Calculated properties

Compound; Space group; Functional; ⟨q_Bader⟩(Hf) [e]; ⟨q_Bader⟩(Co) [e]; ⟨q_Bader⟩(Ru) [e]
Hf5Co4Ru; P4/mmm; r2SCAN; 1.41; -1.35; -1.67